Computed values

[r²SCAN] Sn-decorated Σ11 (113)[11̄0] STGB of FCC Rh, segregant areal density 1.19 nm^-2 (remark: this method missed its lab check): most negative segregation energy among the sites, from the most stable site in bulk Rh (negative = attractive) = -0.29 eV